First-principles data

According to GGA-PBEsol, silver-site erbium in L12 Pt₃Ag in #221 (1 in every 8 substituted) (remark: doubtful) has a substitution energy of -3.4 eV.

According to HSE, tin-site antimony in K₂SnHfSe₄ in #10 (1 in every 4 substituted) (remark: doubtful: it includes the strain energy of another functional's geometry) has a substitution energy of 1.2 eV.

At the HSE level, Nb substituting for Sb in Cu3SbS4 in Pmn21 (1 in 4) (remark: doubtful: it includes the strain energy of another functional's geometry) shows a substitution energy of -2.6 eV.

At the PET-OMAD-S (machine-learned potential) level, Ag substituting for Au (7-fold site) in Au3Sn2Sb2 in C2/m (1 in 12) shows a substitution energy of 0.4 eV.

At the GGA-PBEsol level, Al substituting for Sn in Co4Ga3Sn in R-3m (1 in 4) shows a substitution energy of -1.4 eV.

At the SevenNet-0 (machine-learned potential) level, oxygen-site nitrogen (4-fold site) in Ti₃O₄ in #139 (1 in every 20 substituted) shows a substitution energy of 2.4 eV.

At the MACE-MPA-0 (machine-learned potential) level, antimony-site tin in Sr₄SbTe₃ in #221 (1 in every 4 substituted) shows a substitution energy of 1.1 eV.

According to WC, F substituting for O (4-fold site) in Y2Zr2O7 in C2/m (1 in 21) (remark: doubtful: it includes the strain energy of another functional's geometry) has a substitution energy of 1.9 eV.